Computed values

A Ga atom (bonded to 4 O at 1.82 to 1.88 Å) in InGaZnO4 (amorphous, quench rate = 3 K/ps) (defect-free, quenched sample 5) was studied in r2SCAN with semicore states (remark: such values missed their lab check; a learned potential made the glass), where its ⁷¹Ga NMR quadrupolar coupling parameter C_Q equals 13.2 MHz.